Compound  Symmetry  Theory  Reflectivity (450 nm) [%]  Reflectivity (550 nm) [%]  Reflectivity (633 nm) [%]  Reflectivity (650 nm) [%]
NPtTa₃  P2₁/m  DFT (r2SCAN)  51  49  51  52
As₃BiP₂Y₆  C2/m  r2SCAN+rVV10  35  35  37  37